- reorganized amorphous Si3N4 network with fluorine and NH present, one impact of a neutral 15 eV Ar atom, 0° incidence (along the normal), aimed 0.1 Å from the top Si atom, passing an F 0.6 Å above the top at 0.69 Å and an Si 0.8 Å below the top at 0.10 Å, slab temperature 0 K, at the time the force on the projectile peaks: RPBE on r2SCAN geometries (remark: not checked against measurements; one trajectory, not a mean; a learned potential made the glass) E_pot − E_pot(slab at rest, projectile at ∞) 5.33 eV
- Si(100)-(2×1), with one F on each dimer atom, one impact of a neutral 25 eV Ne atom, incident along the normal, aimed at a point 0.1 Å from the highest Si atom, on a line that passes 0.59 Å from F 1.5 Å above the top and 0.10 Å from Si at the top, slab at 0 K, at the moment of the greatest force on the projectile: DFT-r2SCAN (remark: not checked against measurements; one trajectory, not a mean) E_pot − E_pot(slab at rest, projectile at ∞) 10.43 eV
- SiO2 α-quartz (0001) with 9.7 geminal Si–OH per nm², following replacement of 9.7 OH per nm² with Cl, one impact of a neutral 25 eV Ar atom, normal incidence, b(Cl) = 1.93 Å and b(O) = 0.54 Å, with Cl 0.7 Å above and O 1.4 Å below the top, Ts = 0 K, taken at maximum projectile force: r2SCAN+rVV10 on r2SCAN geometries (remark: not checked against measurements; one trajectory, not a mean) E_pot − E_pot(slab at rest, projectile at ∞) 10.57 eV
- initially bare TiN(100), after adding 8.4 O per nm², one impact of a neutral 25 eV Ar atom, incident along the normal, aimed at a point 0.1 Å from the highest Ti atom, on a line that passes 0.10 Å from Ti at the top and 1.90 Å from O 0.2 Å above the top, slab at 0 K, at the moment of the greatest force on the projectile: RPBE on r2SCAN geometries (remark: not checked against measurements; one trajectory, not a mean) E_pot − E_pot(slab at rest, projectile at ∞) 15.99 eV